Computed values

| formula | space group | case | functional | remark | result |
|---|---|---|---|---|---|
| GaAl2PAs2 | No. 44 | - | DFT (PBEsol) | - | frequency of the lowest Γ-point optical mode (negative values denote imaginary frequencies) 90.45 cm⁻¹; orientationally averaged electronic relative permittivity εr,∞ 10.10; directionally averaged long-wavelength refractive index 3.179 |
| Zr2MoSi2 | No. 127 | - | PET-OMAD-S (machine-learned potential) | - | frequency of the lowest Γ-point optical mode (negative values denote imaginary frequencies) 98.37 cm⁻¹ |
| Be2SnPbAs4 | No. 82 | - | PET-OMAD-S (machine-learned potential) | - | frequency of the lowest Γ-point optical mode (negative values denote imaginary frequencies) 66.22 cm⁻¹ |
| SrAuPb2Ge | No. 107 | - | PET-OMAD-S (machine-learned potential) | - | frequency of the lowest Γ-point optical mode (negative values denote imaginary frequencies) 39.15 cm⁻¹ |
| K2CdCl4 | C2/m | - | SevenNet-0+D3(BJ) (machine-learned potential) | - | frequency of the lowest Γ-point optical mode (negative values denote imaginary frequencies) 61.98 cm⁻¹ |
| Li2NaTa3O9 | No. 164 | - | DFT (PBEsol) | - | frequency of the lowest Γ-point optical mode (negative values denote imaginary frequencies) -114.7 cm⁻¹; orientationally averaged electronic relative permittivity εr,∞ 5.180; directionally averaged long-wavelength refractive index 2.276; ne − no -0.015 |
| Zr3Rh3Al2Ga | No. 38 | - | MACE-MPA-0 (machine-learned potential) | - | frequency of the lowest Γ-point optical mode (negative values denote imaginary frequencies) 97.50 cm⁻¹ |
| α-krypton(II) fluoride | - | at 1 GPa | HSE06+D3 | - | frequency of the lowest Γ-point optical mode (negative values denote imaginary frequencies) 138.7 cm⁻¹ |
| Sc2MnAuC | No. 123 | - | DFT-LDA | not the ground state; doubtful | frequency of the lowest Γ-point optical mode (negative values denote imaginary frequencies) 95.88 cm⁻¹ |
| trilithium nitride | No. 191 | -2% biaxial strain in the (0001) plane | AM05 | - | frequency of the lowest Γ-point optical mode (negative values denote imaginary frequencies) -117.9 cm⁻¹ |
| PbSi3CGe3 | No. 156 | - | PET-OMAD-S (machine-learned potential) | - | frequency of the lowest Γ-point optical mode (negative values denote imaginary frequencies) 48.18 cm⁻¹ |
| CsMg2Cd2As3 | No. 115 | - | DFT (PBEsol) | - | frequency of the lowest Γ-point optical mode (negative values denote imaginary frequencies) 40.02 cm⁻¹ |
| V6InSn | No. 200 | - | SevenNet-l3i5 (machine-learned potential) | - | frequency of the lowest Γ-point optical mode (negative values denote imaginary frequencies) 93.61 cm⁻¹ |
| Na3RbK2Bi2 | No. 156 | - | PET-MAD-S 1.6 (machine-learned potential) | - | frequency of the lowest Γ-point optical mode (negative values denote imaginary frequencies) 21.01 cm⁻¹ |
| Na3LuCl6 | No. 148 | - | WC | - | frequency of the lowest Γ-point optical mode (negative values denote imaginary frequencies) 70.70 cm⁻¹ |
| Ru3Cu4 | R3m | - | PET-OMat-S (machine-learned potential) | - | frequency of the lowest Γ-point optical mode (negative values denote imaginary frequencies) 49.37 cm⁻¹ |
| Ti5CoZn4 | No. 123 | - | DFT (PBEsol) | - | frequency of the lowest Γ-point optical mode (negative values denote imaginary frequencies) 54.40 cm⁻¹ |
| ordered ZrSe0.5S0.5 | No. 164 | - | MACE-MPA-0 (machine-learned potential) | - | frequency of the lowest Γ-point optical mode (negative values denote imaginary frequencies) 50.21 cm⁻¹ |
| CsZnP | No. 187 | - | BEEF-vdW | - | frequency of the lowest Γ-point optical mode (negative values denote imaginary frequencies) 65.98 cm⁻¹ |
| Na3Ag3Zn2NiO6 | P31m | - | PET-OMat-S (machine-learned potential) | - | frequency of the lowest Γ-point optical mode (negative values denote imaginary frequencies) 31.91 cm⁻¹ |
| Mg4Hg4S7Se | No. 156 | - | PET-OMat-S+D3(BJ) (machine-learned potential) | - | frequency of the lowest Γ-point optical mode (negative values denote imaginary frequencies) 15.82 cm⁻¹ |
| Fe2Au3Ge | No. 194 | - | SevenNet-l3i5 (machine-learned potential) | doubtful: it relaxed to a cell whose proportions differ from the given one's by over 8% | frequency of the lowest Γ-point optical mode (negative values denote imaginary frequencies) -48.26 cm⁻¹ |
| K2PdH6 | Fm-3m | - | SOGGA | - | frequency of the lowest Γ-point optical mode (negative values denote imaginary frequencies) 116.4 cm⁻¹; orientationally averaged electronic relative permittivity εr,∞ 2.972; directionally averaged long-wavelength refractive index 1.724; ne − no 0.000 |
| Cd2HgSeTe2 | No. 44 | - | PET-MAD-S 1.6 (machine-learned potential) | - | frequency of the lowest Γ-point optical mode (negative values denote imaginary frequencies) 33.72 cm⁻¹ |